rev-vdW-DF2 gives Rh(acac)3(ads) → Rh(acac)2(ads) + acac(ads) on CO-precovered Rh(111) (5.7 CO/nm²) (1.57 nm² cell, acac: acetylacetonate) (remark: the saddle has no imaginary mode on a rigid slab; DFT didn't follow the whole path) a TS Rh···O distance (bond cleavage) of 2.30 angstrom, a net QTAIM charge on the adsorbate in the transition state of -0.14 e and a ZPE(TS) − ZPE(reactant state) of -0.03 eV.